DFT results

r2SCAN + T-matrix run on 3C-silicon carbide (space group F-43m), point defect Sn_Si, neutral (remark: not checked against measurements) finished: lowest phonon scattering resonance frequency (sharp or broad) from phase-shift analysis = 4.8 THz
r2SCAN on HSE06 geometries run on HfO2 (space group Pca21), In on Hf's site, charge -2, spin 1/2, about C1 symmetry, nucleus: In with 5 O at 2.15 to 2.41 Å, part of the defect and with the most spin (remark: this charge is never the stable one; the electron may be partly the host's own; the isotropic part lacks core polarization) finished: Fermi contact hyperfine parameter a of ¹¹⁵In = 12406 MHz, axial hyperfine parameter b for indium-115 (with A∥ = a + 2b) = 19.8 MHz
LAK on r2SCAN geometries run on amorphous InZnO_x (In/Zn = 5/1), In atom (neighbours O at 2.03, 2.04, 2.11, 2.24 and 2.44 Å; nearest metal In at 3.00 Å; 3.77 Å from the defect) at an O vacancy holding one H (charge 0; as H on metal; the missing O was bonded to 4 In; nearest metals In at 1.8 Å, In at 2.4 Å, In at 2.7 Å, In at 2.7 Å and Zn at 3.4 Å) (remark: a learned potential made the glass; it may ionize in a larger cell; this form is never the stable one in HSE06) finished: Ns↑ − Ns↓ in the atom's PAW sphere = 0.000 electrons, on-site p spin magnetisation within the PAW radius = 0.004 electrons, atomic d spin population ρd within the PAW radius = 0.009 electrons
RPBE//rev-vdW-DF2 run on reaction Rh(cod)(Cp)* → Rh(Cp)* + cod* on Rh(211) precovered with 7.9 O per nm², 1.78 nm² cell, cod: 1,5-cyclooctadiene (remark: DFT didn't follow the whole path; the clean surface's value is doubtful; it binds differently on the clean surface; the top lies below the separated reactants or products) finished: change in apparent activation energy relative to the clean surface, both measured from the gas phase = 1.15 eV
harmonic transition-state theory on optB88-vdW//rev-vdW-DF2 run on the reaction Ni(tmeda)Cl2* → Ni(tmeda)Cl* + Cl* on Al/Ni-terminated NiAl(110) precovered with 6.1 Cl per nm², 1.64 nm² cell, tmeda: tetramethylethylenediamine (remark: the same calculation in rev-vdW-DF2 missed its lab check on clean surfaces' barriers; the barrier may be too high, as the path starts above the reactants' lowest state; the layer rearranges into a higher form than its reference, and a lower one may exist; the search may have missed a lower arrangement of the layer; any barrier to entering the layer is left out; no saddle was found on the path; may be too fast, as any rise to the separated fragments isn't counted) finished: base-10 logarithm of the reaction probability per incident gas molecule at 300 °C, if not blocked by the layer = 0.0
r2SCAN run on titanium trialuminide (space group I4/mmm), (100)-oriented surface, D022 structure, 15.3 Å slab, relaxed in the 1×1 cell, cut between atomic planes 1.91 Å apart, with Ti and Al outermost on both sides, for the outermost Al atom (remark: r2SCAN probably overstates the clean faces' magnetism) finished: out-of-plane displacement Δz from the bulk site (positive outward) = 0.03 Å, in-plane shift Δr∥ from the bulk lattice site = 0.02 Å, partial charge from Bader analysis = -0.38 e, shortest Al-Al interatomic distance = 2.704 Å
harmonic transition-state theory on rev-vdW-DF2 run on SiH3Cl* dissociation to SiH3* + Cl* on the (10-12) face of Si-terminated NbSi2 carrying 3.9 N(CH3)2 per nm², 1.53 nm² cell (remark: this method missed its lab check on clean surfaces' barriers; the surface itself rearranges; the layer rearranges into a higher form than its reference, and a lower one may exist; only an estimate, as no saddle converged) finished: log10 of the reverse rate coefficient in s⁻¹ per surface site at 300 °C, for unit coverages of the reacting species = 5.1
r2SCAN+rVV10 run on single Mo adatom on the Al(111) surface whose outermost layer is one-quarter Cu (remark: not checked against measurements; the adatom is metastable, as it's lower once it enters or rearranges the surface; it may sink or react before it hops; the adatom is partly embedded, or the surface buckles under it; functionals disagree on its spin; the added element's arrangement is assumed) finished: minimum activation energy for surface diffusion by hopping = 1.122 eV, E_exch, barrier for swapping with a top-layer atom = 0.000 eV
HSE06 (relaxed in HSE06) + transition-state theory with r2SCAN prefactors run on vacant O site in amorphous Ga–Zn oxide (Ga:Zn = 1:5), mean over samples (remark: a learned potential made the glass; not checked against measurements) finished: trap-limited defect diffusivity at 100 °C as log10(D in cm²/s), EF at the CBM, trapping in charge state 0 = -25.0, trap-limited defect diffusivity at 200 °C as log10(D in cm²/s), EF at the CBM, trapping in charge state 0 = -19.9
r2SCAN+rVV10 run on partially Cl-substituted Ge(100)-(2×1):H (one H per dimer atom, 0.8 H nm⁻² exchanged for Cl), reaction H(surface) + 1/2 Cl2(g) → Cl(surface) + 1/2 H2(g), 1.28 nm² cell (remark: this method missed its lab check on metals) finished: mean differential reaction energy over the range from zero to this coverage = -1.67 eV
r2SCAN-D4//rev-vdW-DF2 run on solid C3H12BN (SMILES [BH3-][NH2+]CCC), molecular crystal, space group P21/c, 4 formula units per primitive cell (remark: the same calculation in rev-vdW-DF2 missed its lab check on differences between like compounds) finished: ΔE_sub (static, no vibrations) = 92.3 kJ mol⁻¹, solid-to-gas enthalpy change at 298 K = 87.6 kJ mol⁻¹, ΔE_disp (D4 part of the static sublimation energy) = 26.5 kJ mol⁻¹
r2SCAN run on RuTi (space group Pm-3m), Re migration by the vacancy mechanism, on Ti's site, paired with a vacancy of Ti, rich limits set by the pure elements or spontaneous vacancies, ignoring other compounds (remark: this method missed its lab check; may not be converged with the cell's size; diffusion in real samples may be far faster) finished: activation energy of diffusion with equilibrium vacancies, Ru-rich = 5.51 eV, activation energy of diffusion with equilibrium vacancies, Ti-rich = 7.21 eV